Crystal  Space group  Method  Result
ZnPt9Sc2  P4/mmm  r2SCAN meta-GGA  imaginary part of the dielectric constant due to interband transitions at 0.5 eV 51; imaginary part of the dielectric constant due to interband transitions at 0.75 eV 41; imaginary part of the dielectric constant due to interband transitions at 1 eV 29; imaginary part of the dielectric constant due to interband transitions at 1.25 eV 27; imaginary part of the dielectric constant due to interband transitions at 1.5 eV 23; imaginary part of the dielectric constant due to interband transitions at 2 eV 26
CCOC (Ca2CuO2Cl2)  I4/mmm  r2SCAN meta-GGA  electron effective mass m* 1.30 mₑ
Eu4Sb2O  I4/mmm  r2SCAN+rVV10  reflectance at a wavelength of 450 nm 35 %; reflectance at a wavelength of 550 nm 29 %; reflectance at a wavelength of 633 nm 27 %; reflectance at a wavelength of 650 nm 27 %
AlK2Br5  I4mm  r2SCAN+rVV10  electron effective mass in the ab plane 0.45 mₑ; electron effective mass along c 0.62 mₑ